First-principles data

When GaAlSb2 (P-4m2) is calculated with LDA (VWN) (remark: doubtful: it includes the strain energy of another functional's geometry), the energy of mixing from GaSb and AlSb in the F-43m structure is 4.365 meV/atom.